Calculated properties

Calculations on an O atom (neighbours Ga at 1.90 Å (which has 4 O), In at 2.13 Å (5 O), In at 2.14 Å (5 O); 2.67 Å from the defect) at an O vacancy (charge 0; the missing O was bonded to 1 In, 1 Ga and 1 Zn; nearest metals In at 1.8 Å, Zn at 1.9 Å, Ga at 2.3 Å, In at 2.9 Å and In at 3.5 Å) in non-crystalline InGaZnO₄ with r²SCAN with a full core hole (remark: such values missed their lab check; a learned potential made the glass) yield a defect-induced shift of the same atom's O K-edge onset of 0.16 eV and a shift of the intensity-weighted mean energy of the O K-edge absorption vs. the same atom with the defect absent of -0.07 eV.
With r²SCAN with a full core hole, we obtain for an O atom (neighbours Ga at 2.02 Å (which has 4 O), Zn at 2.03 Å (4 O), In at 2.14 Å (5 O), In at 2.15 Å (5 O); 2.39 Å from the defect) at an O vacancy (charge 0; the missing O was bonded to 1 In, 1 Ga and 2 Zn; nearest metals Ga at 1.7 Å, In at 1.8 Å, Zn at 1.9 Å, Zn at 2.8 Å and Zn at 2.9 Å) in amorphous InGaZnO_x (In/Ga/Zn molar ratio 5/1/6) (remark: such values missed their lab check; a learned potential made the glass) a defect-induced shift of the same atom's O K-edge onset of -0.22 eV and a shift of the intensity-weighted mean energy of the O K-edge absorption vs. the same atom with the defect absent of 0.01 eV.
Calculations on an O atom (neighbours Zn at 1.89 Å (which has 3 O), In at 2.18 Å (5 O), In at 2.27 Å (5 O), In at 2.27 Å (5 O); 2.61 Å from the defect) at an O vacancy (charge +2; the missing O was bonded to 2 In and 2 Zn; nearest metals Zn at 2.3 Å, In at 2.6 Å, Zn at 2.8 Å, In at 2.8 Å and Ga at 3.1 Å) in amorphous In-Ga-Zn oxide (In:Ga:Zn = 5:1:3) with LAK with a full core hole on r²SCAN geometries (remark: such values missed their lab check; a learned potential made the glass; includes a lasting rearrangement of the glass) yield a defect-induced shift of the same atom's O K-edge onset of 0.00 eV and a shift of the intensity-weighted mean energy of the O K-edge absorption vs. the same atom with the defect absent of -0.11 eV.
Calculations on an O atom (neighbours In at 2.04 Å (which has 4 O), In at 2.08 Å (6 O), In at 2.15 Å (5 O); 2.31 Å from the defect) at an O vacancy (charge 0; the missing O was bonded to 4 In; nearest metals In at 1.8 Å, In at 2.0 Å, In at 2.6 Å, In at 3.0 Å and In at 3.7 Å) in non-crystalline In₂O₃ with r²SCAN with a full core hole (remark: such values missed their lab check; a learned potential made the glass; it may ionize in a larger cell) yield a defect-induced shift of the same atom's O K-edge onset of -0.48 eV and a shift of the intensity-weighted mean energy of the O K-edge absorption vs. the same atom with the defect absent of -0.37 eV.
With LAK with a full core hole on r²SCAN geometries, we obtain for an O atom (neighbours Zn at 2.02 Å (which has 5 O), In at 2.12 Å (5 O), In at 2.19 Å (6 O), In at 2.23 Å (6 O); 2.54 Å from the defect) at an O vacancy (charge 0; the missing O was bonded to 4 In; nearest metals In at 1.7 Å, In at 2.3 Å, In at 2.6 Å, In at 2.7 Å and Ga at 3.4 Å) in amorphous In-Ga-Zn oxide (In:Ga:Zn = 10:1:1) (remark: such values missed their lab check; a learned potential made the glass; it may ionize in a larger cell) a defect-induced shift of the same atom's O K-edge onset of -0.43 eV and a shift of the intensity-weighted mean energy of the O K-edge absorption vs. the same atom with the defect absent of -0.24 eV.
Calculations on an O atom (of a hydroxyl; neighbours Ga at 1.92 Å (which has 5 O), In at 2.14 Å (6 O), In at 2.25 Å (6 O); H at 1.021 Å; 1.02 Å from the defect) at interstitial H (charge +1; as a hydroxyl; nearest metals Ga at 2.4 Å, In at 2.5 Å, Ga at 2.5 Å, In at 2.5 Å and In at 2.6 Å) in amorphous oxide of In and Ga in the atomic ratio 3:1 with r²SCAN with half a core hole (remark: such values missed their lab check; a learned potential made the glass; the structure isn't a minimum in HSE06) yield a defect-induced shift of the same atom's O K-edge onset of 2.05 eV and a shift of the intensity-weighted mean energy of the O K-edge absorption vs. the same atom with the defect absent of 1.31 eV.
Calculations on an O atom (neighbours Ga at 1.94 Å (which has 4 O), Ga at 1.98 Å (3 O), In at 2.23 Å (6 O), In at 2.41 Å (5 O); 1.71 Å from the defect) at an O vacancy (charge 0; the missing O was bonded to 1 In and 2 Ga; nearest metals Ga at 1.4 Å, In at 1.9 Å, Ga at 2.0 Å, In at 3.5 Å and In at 3.6 Å) in amorphous InGaZnO_x (In/Ga/Zn molar ratio 4/1/1) with r²SCAN with a full core hole (remark: such values missed their lab check; a learned potential made the glass) yield a defect-induced shift of the same atom's O K-edge onset of 0.18 eV and a shift of the intensity-weighted mean energy of the O K-edge absorption vs. the same atom with the defect absent of -0.27 eV.
Calculations on an O atom (of a hydroxyl; neighbours Zn at 2.02 Å (which has 4 O), In at 2.21 Å (6 O), Zn at 2.27 Å (5 O); H at 0.990 Å; 0.99 Å from the defect) at interstitial H (charge +1; as a hydroxyl; nearest metals Zn at 2.4 Å, In at 2.5 Å, Zn at 2.6 Å, In at 2.6 Å and In at 2.7 Å) in amorphous oxide of In and Zn in the atomic ratio 1:1 with r²SCAN with a full core hole (remark: such values missed their lab check; a learned potential made the glass) yield a defect-induced shift of the same atom's O K-edge onset of 1.47 eV and a shift of the intensity-weighted mean energy of the O K-edge absorption vs. the same atom with the defect absent of 0.92 eV.